First-principles data

Task: estimate the r2SCAN+rVV10 result for S$_{0.67}$Ge$_{0.25}$Se$_{0.08}$ glass (remark: a learned potential made the glass; this method failed its lab check; its conductivities tend to be low).
Answer: Allen-Feldman thermal conductivity (600 K) 0.171 W/(m K)

Q: What does r2SCAN+rVV10 give for Sn$_{0.51}$In$_{0.41}$W$_{0.08}$O$_{1.88}$ glass (remark: a learned potential made the glass; this method failed its lab check; its conductivities tend to be low)?
A: The Allen-Feldman thermal conductivity (600 K) is 0.844 W/(m K).

Task: estimate the r2SCAN+rVV10 result for amorphous Ge21As20S59 (remark: a learned potential made the glass; this method failed its lab check; its conductivities tend to be low).
Answer: Allen-Feldman thermal conductivity (600 K) 0.208 W/(m K)

Task: estimate the r2SCAN+rVV10 result for Si$_{0.54}$B$_{0.36}$Zn$_{0.1}$O$_{1.72}$ glass (remark: a learned potential made the glass; the cells have voids; this method failed its lab check; its conductivities tend to be low).
Answer: Allen-Feldman thermal conductivity (600 K) 0.906 W/(m K)

Task: estimate the r2SCAN+rVV10 result for amorphous Si91O9 at 2.335 g/cm³ (remark: a learned potential made the glass; this method failed its lab check; its conductivities tend to be low).
Answer: Allen-Feldman thermal conductivity (600 K) 0.810 W/(m K)

Q: What does r2SCAN+rVV10 give for lanthanum-aluminum-oxygen glass (20 at.% La, 20 at.% Al and 60 at.% O) (remark: a learned potential made the glass; this method failed its lab check; its conductivities tend to be low)?
A: The Allen-Feldman thermal conductivity (100 K) is 0.392 W/(m K), the Allen-Feldman thermal conductivity (150 K) is 0.541 W/(m K), the Allen-Feldman thermal conductivity (200 K) is 0.647 W/(m K), the Allen-Feldman thermal conductivity (250 K) is 0.721 W/(m K), the Allen-Feldman thermal conductivity (400 K) is 0.837 W/(m K) and the Allen-Feldman thermal conductivity (500 K) is 0.873 W/(m K).

Q: What does r2SCAN+rVV10 give for Sb$_{0.54}$Te$_{0.46}$ glass (remark: a learned potential made the glass; this method failed its lab check; its conductivities tend to be low)?
A: The Allen-Feldman thermal conductivity (100 K) is 0.160 W/(m K), the Allen-Feldman thermal conductivity (150 K) is 0.167 W/(m K), the Allen-Feldman thermal conductivity (200 K) is 0.169 W/(m K), the Allen-Feldman thermal conductivity (250 K) is 0.170 W/(m K), the Allen-Feldman thermal conductivity (400 K) is 0.172 W/(m K) and the Allen-Feldman thermal conductivity (500 K) is 0.172 W/(m K).

Q: What does r2SCAN+rVV10 give for amorphous Hf10Te90 oxide (remark: a learned potential made the glass; this method failed its lab check; its conductivities tend to be low)?
A: The Allen-Feldman thermal conductivity (100 K) is 0.285 W/(m K), the Allen-Feldman thermal conductivity (150 K) is 0.364 W/(m K), the Allen-Feldman thermal conductivity (200 K) is 0.420 W/(m K), the Allen-Feldman thermal conductivity (250 K) is 0.460 W/(m K), the Allen-Feldman thermal conductivity (400 K) is 0.527 W/(m K) and the Allen-Feldman thermal conductivity (500 K) is 0.549 W/(m K).

Q: What does r2SCAN+rVV10 give for Ti$_{0.58}$Nb$_{0.23}$Bi$_{0.14}$Si$_{0.05}$O$_{2.04}$ glass (remark: a learned potential made the glass; this method failed its lab check; its conductivities tend to be low)?
A: The Allen-Feldman thermal conductivity (100 K) is 0.429 W/(m K), the Allen-Feldman thermal conductivity (150 K) is 0.618 W/(m K), the Allen-Feldman thermal conductivity (200 K) is 0.757 W/(m K), the Allen-Feldman thermal conductivity (250 K) is 0.857 W/(m K), the Allen-Feldman thermal conductivity (400 K) is 1.02 W/(m K) and the Allen-Feldman thermal conductivity (500 K) is 1.08 W/(m K).

Q: What does r2SCAN+rVV10 give for Si$_{0.57}$Sr$_{0.22}$Zr$_{0.15}$Al$_{0.06}$O$_{1.75}$ glass (remark: a learned potential made the glass; this method failed its lab check; its conductivities tend to be low)?
A: The Allen-Feldman thermal conductivity (600 K) is 0.800 W/(m K).

Task: estimate the r2SCAN+rVV10 result for Al$_{0.62}$Si$_{0.38}$O$_{1.69}$ glass (remark: a learned potential made the glass; this method failed its lab check; its conductivities tend to be low).
Answer: Allen-Feldman thermal conductivity (100 K) 0.478 W/(m K), Allen-Feldman thermal conductivity (150 K) 0.715 W/(m K), Allen-Feldman thermal conductivity (200 K) 0.890 W/(m K), Allen-Feldman thermal conductivity (250 K) 1.02 W/(m K), Allen-Feldman thermal conductivity (400 K) 1.24 W/(m K) and Allen-Feldman thermal conductivity (500 K) 1.31 W/(m K)

Task: estimate the r2SCAN+rVV10 result for Al$_{0.55}$Si$_{0.45}$O$_{1.72}$ glass (remark: a learned potential made the glass; this method failed its lab check; its conductivities tend to be low).
Answer: Allen-Feldman thermal conductivity (600 K) 1.30 W/(m K)

Task: estimate the r2SCAN+rVV10 result for SiCNH glass (atomic ratio Si:C:N:H = 22:18:21:39, ρ = 2.007 g/cm³) (remark: a learned potential made the glass; this method failed its lab check; its conductivities tend to be low).
Answer: Allen-Feldman thermal conductivity (100 K) 0.324 W/(m K), Allen-Feldman thermal conductivity (150 K) 0.476 W/(m K), Allen-Feldman thermal conductivity (200 K) 0.586 W/(m K), Allen-Feldman thermal conductivity (250 K) 0.667 W/(m K), Allen-Feldman thermal conductivity (400 K) 0.811 W/(m K) and Allen-Feldman thermal conductivity (500 K) 0.861 W/(m K)

Task: estimate the r2SCAN+rVV10 result for Hf$_{0.89}$Al$_{0.11}$O$_x$ glass (remark: a learned potential made the glass; this method failed its lab check; its conductivities tend to be low).
Answer: Allen-Feldman thermal conductivity (600 K) 0.989 W/(m K)

Task: estimate the r2SCAN+rVV10 result for Se$_{0.47}$Sb$_{0.4}$S$_{0.13}$ glass (remark: a learned potential made the glass; this method failed its lab check; its conductivities tend to be low).
Answer: Allen-Feldman thermal conductivity (600 K) 0.187 W/(m K)

Task: estimate the r2SCAN+rVV10 result for silicon-boron-carbon glass (5 at.% Si, 10 at.% B and 85 at.% C, ρ = 3.046 g/cm³) (remark: a learned potential made the glass; this method failed its lab check; its conductivities tend to be low).
Answer: Allen-Feldman thermal conductivity (600 K) 2.93 W/(m K)

Q: What does r2SCAN+rVV10 give for Si$_{0.84}$Al$_{0.1}$P$_{0.06}$O$_x$ glass (remark: a learned potential made the glass; the cells have voids; this method failed its lab check; its conductivities tend to be low)?
A: The Allen-Feldman thermal conductivity (100 K) is 0.439 W/(m K), the Allen-Feldman thermal conductivity (150 K) is 0.611 W/(m K), the Allen-Feldman thermal conductivity (200 K) is 0.732 W/(m K), the Allen-Feldman thermal conductivity (250 K) is 0.820 W/(m K), the Allen-Feldman thermal conductivity (400 K) is 0.979 W/(m K) and the Allen-Feldman thermal conductivity (500 K) is 1.04 W/(m K).

Q: What does r2SCAN+rVV10 give for Hf$_{0.85}$Lu$_{0.09}$Sr$_{0.06}$O$_x$ glass (remark: a learned potential made the glass; this method failed its lab check; its conductivities tend to be low)?
A: The Allen-Feldman thermal conductivity (600 K) is 0.938 W/(m K).

Q: What does r2SCAN+rVV10 give for SiNH glass (atomic ratio Si:N:H = 55:8:37, ρ = 2.264 g/cm³) (remark: a learned potential made the glass; this method failed its lab check; its conductivities tend to be low)?
A: The Allen-Feldman thermal conductivity (600 K) is 0.673 W/(m K).

Task: estimate the r2SCAN+rVV10 result for Te$_{0.49}$As$_{0.21}$Ge$_{0.15}$Se$_{0.15}$ glass (remark: a learned potential made the glass; this method failed its lab check; its conductivities tend to be low).
Answer: Allen-Feldman thermal conductivity (100 K) 0.120 W/(m K), Allen-Feldman thermal conductivity (150 K) 0.124 W/(m K), Allen-Feldman thermal conductivity (200 K) 0.126 W/(m K), Allen-Feldman thermal conductivity (250 K) 0.127 W/(m K), Allen-Feldman thermal conductivity (400 K) 0.128 W/(m K) and Allen-Feldman thermal conductivity (500 K) 0.128 W/(m K)

Q: What does r2SCAN+rVV10 give for Y$_{0.5}$Si$_{0.29}$Zr$_{0.21}$O$_{1.75}$ glass (remark: a learned potential made the glass; this method failed its lab check; its conductivities tend to be low)?
A: The Allen-Feldman thermal conductivity (100 K) is 0.429 W/(m K), the Allen-Feldman thermal conductivity (150 K) is 0.582 W/(m K), the Allen-Feldman thermal conductivity (200 K) is 0.686 W/(m K), the Allen-Feldman thermal conductivity (250 K) is 0.758 W/(m K), the Allen-Feldman thermal conductivity (400 K) is 0.872 W/(m K) and the Allen-Feldman thermal conductivity (500 K) is 0.908 W/(m K).

Task: estimate the r2SCAN+rVV10 result for Ta$_{0.58}$Y$_{0.37}$Hf$_{0.05}$O$_{2.1}$ glass (remark: a learned potential made the glass; this method failed its lab check; its conductivities tend to be low).
Answer: Allen-Feldman thermal conductivity (600 K) 0.881 W/(m K)

Task: estimate the r2SCAN+rVV10 result for Ge$_{0.34}$Sb$_{0.34}$Se$_{0.32}$ glass (remark: a learned potential made the glass; this method failed its lab check; its conductivities tend to be low).
Answer: Allen-Feldman thermal conductivity (100 K) 0.164 W/(m K), Allen-Feldman thermal conductivity (150 K) 0.173 W/(m K), Allen-Feldman thermal conductivity (200 K) 0.177 W/(m K), Allen-Feldman thermal conductivity (250 K) 0.178 W/(m K), Allen-Feldman thermal conductivity (400 K) 0.180 W/(m K) and Allen-Feldman thermal conductivity (500 K) 0.181 W/(m K)

Q: What does r2SCAN+rVV10 give for Se$_{0.72}$Sb$_{0.28}$ glass (remark: a learned potential made the glass; this method failed its lab check; its conductivities tend to be low)?
A: The Allen-Feldman thermal conductivity (100 K) is 0.142 W/(m K), the Allen-Feldman thermal conductivity (150 K) is 0.150 W/(m K), the Allen-Feldman thermal conductivity (200 K) is 0.153 W/(m K), the Allen-Feldman thermal conductivity (250 K) is 0.154 W/(m K), the Allen-Feldman thermal conductivity (400 K) is 0.156 W/(m K) and the Allen-Feldman thermal conductivity (500 K) is 0.157 W/(m K).

Task: estimate the r2SCAN+rVV10 result for Se$_{0.55}$Ge$_{0.25}$Sb$_{0.14}$Te$_{0.06}$ glass (remark: a learned potential made the glass; this method failed its lab check; its conductivities tend to be low).
Answer: Allen-Feldman thermal conductivity (600 K) 0.158 W/(m K)

Task: estimate the r2SCAN+rVV10 result for silicon lanthanum zirconium oxynitride glass (Si$_{0.52}$La$_{0.25}$Zr$_{0.23}$O$_{1.557}$N$_{0.212}$) (remark: a learned potential made the glass; this method failed its lab check; its conductivities tend to be low).
Answer: Allen-Feldman thermal conductivity (600 K) 0.836 W/(m K)

Q: What does r2SCAN+rVV10 give for silicon-nitrogen glass (46 at.% Si and 54 at.% N, ρ = 2.994 g/cm³) (remark: a learned potential made the glass; this method failed its lab check; its conductivities tend to be low)?
A: The Allen-Feldman thermal conductivity (600 K) is 1.80 W/(m K).

Task: estimate the r2SCAN+rVV10 result for Te$_{0.33}$Se$_{0.25}$Ge$_{0.22}$Sb$_{0.2}$ glass (remark: a learned potential made the glass; this method failed its lab check; its conductivities tend to be low).
Answer: Allen-Feldman thermal conductivity (600 K) 0.156 W/(m K)

Task: estimate the r2SCAN+rVV10 result for silicon aluminum oxynitride glass (Si$_{0.69}$Al$_{0.31}$O$_{0.922}$N$_{0.615}$) (remark: a learned potential made the glass; this method failed its lab check; its conductivities tend to be low).
Answer: Allen-Feldman thermal conductivity (100 K) 0.481 W/(m K), Allen-Feldman thermal conductivity (150 K) 0.752 W/(m K), Allen-Feldman thermal conductivity (200 K) 0.956 W/(m K), Allen-Feldman thermal conductivity (250 K) 1.11 W/(m K), Allen-Feldman thermal conductivity (400 K) 1.38 W/(m K) and Allen-Feldman thermal conductivity (500 K) 1.47 W/(m K)

Task: estimate the r2SCAN+rVV10 result for aluminum silicon calcium oxynitride glass (Al$_{0.4}$Si$_{0.4}$Ca$_{0.2}$O$_{1.011}$N$_{0.393}$) (remark: a learned potential made the glass; this method failed its lab check; its conductivities tend to be low).
Answer: Allen-Feldman thermal conductivity (600 K) 1.25 W/(m K)

Q: What does r2SCAN+rVV10 give for amorphous Si36Ge28Se36 (remark: a learned potential made the glass; this method failed its lab check; its conductivities tend to be low)?
A: The Allen-Feldman thermal conductivity (600 K) is 0.242 W/(m K).

Task: estimate the r2SCAN+rVV10 result for Zn$_{0.51}$Ge$_{0.3}$W$_{0.19}$O$_{1.68}$ glass (remark: a learned potential made the glass; this method failed its lab check; its conductivities tend to be low).
Answer: Allen-Feldman thermal conductivity (100 K) 0.394 W/(m K), Allen-Feldman thermal conductivity (150 K) 0.497 W/(m K), Allen-Feldman thermal conductivity (200 K) 0.562 W/(m K), Allen-Feldman thermal conductivity (250 K) 0.607 W/(m K), Allen-Feldman thermal conductivity (400 K) 0.681 W/(m K) and Allen-Feldman thermal conductivity (500 K) 0.706 W/(m K)